Simulation summary

| compound | symmetry | case | observed | functional | remark | result |
|---|---|---|---|---|---|---|
| orthorhombic BaCsI3(100) | #62 | 9.1 Å film | - | WC | - | E_surf 0.16 J/m² |
| monoclinic Sc2Lu5LaO12 | #8 | - | - | mBJ | doubtful | electron band mass 8.24 mₑ |
| monoclinic Ti2HfSiO8 | #6 | - | - | WC | - | isotropic shear modulus μ (Hill approximation) 119.3 GPa; Hill-averaged Young's modulus 306.4 GPa; isotropic Poisson ratio (VRH) 0.284 |
| wurtzite GaAs | P63mc | (10-10) surface, 14.0 Å film | bulk GaAs (phase not stated): band gap = 1.43 eV (E0 gap) | PBE0@PBE | - | computed band-gap energy 2.01 eV |
| hexagonal CdSe(10-10) | - | 15.2 Å film | - | DFT-r2SCAN | - | mean nearest-neighbor separation 2.615 Å; vertical distance between the film's topmost and bottommost nuclei 12.99 Å; closest atom–atom distance 2.531 Å |
| rhombohedral YLaO3(10-10) | #155 | 5.2 Å film | - | HSE06@PBE | - | computed lowest direct band-gap energy E_dir 3.700 eV |
| orthorhombic ZrSiC2 | #26 | - | - | DFT-PBE | - | enthalpy of formation -0.13 eV atom⁻¹ |
| monoclinic Al2Ga2Sc3Hf | #12 | - | - | DFT-PBE | - | N(E) within ~0.4 eV of EF 0.767 states/eV per atom |
| orthorhombic NiPtSi2(010) | #31 | 10.8 Å film | - | DFT-PBE | - | vacuum work function 4.86 eV |
| monoclinic HfGe2SiO8 | #6 | - | - | DFT-PBEsol | - | mean atomic volume 9.8 Å³/atom |
| trigonal CrMo2Ta3N6 | #156 | - | - | DFT-PBEsol | - | N(E) within ~0.4 eV of EF 0.435 states/eV per atom |
| PaIr3 | P4/mmm | neutral Pa-on-Ir antisite (site 2 of 2), under +2.4% of biaxial strain in the (001) plane, 32-atom cell | - | DFT-PBEsol | - | average outward breathing displacement of the defect's nearest neighbours 0.058 Å; max. displacement of host atoms 0.110 Å |
| Sc3Cd | P63/mmc | (0001) surface, 15.6 Å film | - | WC | doubtful: it includes the strain energy of another functional's geometry | E_surf 1.30 J/m² |
| rhombohedral In2PBi(11-20) | #160 | 8.8 Å film | - | DFT-PBEsol | - | valence band maximum below the vacuum level 4.55 eV |
| rhombohedral Ga2TeSe | #160 | 2D slab, 3 layers | - | PBE0@PBE | doubtful | EA 3.33 eV |
| monoclinic InAl7P2As2Sb4 | #8 | - | - | PBE+D3 | - | direction-averaged hole mass mh (harmonic mean) 0.246 mₑ; mixing energy relative to In4PAsSb2 and Al4PAsSb2 in the Pm structure 11.93 meV per atom |